Simulation summary

crystal  symmetry  system  method  remark  result
cubic ordered In0.125Ga0.875Sb  F-43m  free holes  r²SCAN with spin–orbit coupling  The undoped crystal's own electrons and holes change the coefficient by 10 μV/K or more up to 10¹⁸ per cm³ at 300 K, up to 10¹⁹ at 600 K and up to 10¹⁹ at 900 K, and the second set's often at heavier doping and lower temperature too. Those values, of which some even have their sign reversed, hang on the gap, and on giving electrons and holes the same relaxation time. r2SCAN usually makes a gap too narrow. HSE06 gives these bands a gap of 0.42 eV  highest power factor over relaxation time (with a coefficient of at least 100 microvolt per K, 300 K) 3.9 ×10¹⁰ W/(m K² s); highest power factor over relaxation time (with a coefficient of at least 100 microvolt per K, 600 K) 13 ×10¹⁰ W/(m K² s); highest power factor over relaxation time (with a coefficient of at least 100 microvolt per K, 900 K) 30 ×10¹⁰ W/(m K² s)
monoclinic BiRuTe  P2_1/c  free holes  r²SCAN with spin–orbit coupling  The undoped crystal's own electrons and holes change the coefficient by 10 μV/K or more up to 10¹⁹ per cm³ at 600 K and up to 10²⁰ at 900 K, and the second set's often at heavier doping and lower temperature too. Those values, of which some even have their sign reversed, hang on the gap, and on giving electrons and holes the same relaxation time. r2SCAN usually makes a gap too narrow. HSE06 gives these bands a gap of 0.76 eV  highest power factor over relaxation time (300 K) 9.9 ×10¹⁰ W/(m K² s); highest power factor over relaxation time (600 K) 26 ×10¹⁰ W/(m K² s); highest power factor over relaxation time (900 K) 35 ×10¹⁰ W/(m K² s)
Li3BN2  P21/c  electrons  r²SCAN with spin–orbit coupling  -  highest power factor over relaxation time (300 K) 9.0 ×10¹⁰ W/(m K² s); highest power factor over relaxation time (600 K) 23 ×10¹⁰ W/(m K² s); highest power factor over relaxation time (900 K) 40 ×10¹⁰ W/(m K² s)
huntite-type dysprosium aluminium borate  -  n-type carriers  r²SCAN with spin–orbit coupling  -  highest power factor over relaxation time (300 K) 13 ×10¹⁰ W/(m K² s); highest power factor over relaxation time (600 K) 17 ×10¹⁰ W/(m K² s); highest power factor over relaxation time (900 K) 16 ×10¹⁰ W/(m K² s)
monoclinic Mg6Se5S  C2/m  n-type carriers  HSE06 with spin–orbit coupling  -  highest power factor over relaxation time (300 K) 7.1 ×10¹⁰ W/(m K² s); highest power factor over relaxation time (600 K) 20 ×10¹⁰ W/(m K² s); highest power factor over relaxation time (900 K) 36 ×10¹⁰ W/(m K² s)
SrZnF4  I41/a  electrons  r²SCAN with spin–orbit coupling  -  highest power factor over relaxation time (300 K) 3.1 ×10¹⁰ W/(m K² s); highest power factor over relaxation time (600 K) 8.7 ×10¹⁰ W/(m K² s); highest power factor over relaxation time (900 K) 16 ×10¹⁰ W/(m K² s)
Cu3Mg2SbO6  R-3c  electrons  HSE06 with spin–orbit coupling  -  highest power factor over relaxation time (300 K) 3.2 ×10¹⁰ W/(m K² s); highest power factor over relaxation time (600 K) 9.1 ×10¹⁰ W/(m K² s); highest power factor over relaxation time (900 K) 16 ×10¹⁰ W/(m K² s)
monoclinic germanium monophosphide  -  free holes  HSE06 with spin–orbit coupling  -  highest power factor over relaxation time (300 K) 7.1 ×10¹⁰ W/(m K² s); highest power factor over relaxation time (600 K) 16 ×10¹⁰ W/(m K² s); highest power factor over relaxation time (900 K) 24 ×10¹⁰ W/(m K² s)